## Ca on 1-plane BeTe on Si(110)
GGA-PBEsol results
interfacial work of separation: 1.59 J/m2

## CoSi2–Si junction (type B, As fraction 1/3 in atomic layer 2, doping density N = 3 × 10²⁰ cm⁻³)
GGA-PBEsol results
interfacial work of separation: 3.00 J/m2
depth of the Fermi energy within the bands of the slab itself: 0.00 eV

## TiC/2.5 nm HfO2/0.7 nm SiO2 (O-plane vacancies: 3, contact-plane vacancies: 4, 2nd plane: 3 N + 1 O)
PBEsol rigid separation results
interfacial work of separation: 10.9 J/m2

## MoC gate electrode on 2.9-nm-thick HfO2 and 0.4-nm-thick SiO2 with a capping plane containing 1 Al and a contact plane containing 2 Ir
PBEsol rigid separation results
interfacial work of separation: 3.33 J/m2

## TiN/2.1 nm HfO2/0.5 nm SiO2 (O-plane vacancies: 3, contact-plane vacancies: 4, 2nd plane: 1 C + 1 O)
GGA-PBEsol results
interfacial work of separation: 8.88 J/m2

## HfN-gated stack (high-k: 2.2 nm HfO2, IL: 0.5 nm SiO2) with the O plane co-doped with 1 C and 2 N
PBEsol rigid separation results
interfacial work of separation: 8.38 J/m2

## WC-gated stack (high-k: 2.2 nm HfO2, IL: 0.5 nm SiO2) with the O plane co-doped with 1 C and 2 N
PBEsol rigid separation results
interfacial work of separation: 7.96 J/m2

## NiSi2–Si junction (type A, Ir layer first, doping density N = 3 × 10²⁰ cm⁻³)
PBE results
interfacial work of separation: 2.40 J/m2
depth of the Fermi energy within the bands of the slab itself: 0.00 eV
log10 of the p-type specific contact resistivity: -9.08 Ω cm²